Simulation summary

RbKSn2O3 (R-3m, rhombohedral) was studied in HSE06@PBE, where its calculated VBM–CBM gap equals 1.6 eV.
Within DFT (PBEsol), PtCoGeSi (P21) is found to have a calculated VBM–CBM gap of 0.0 eV.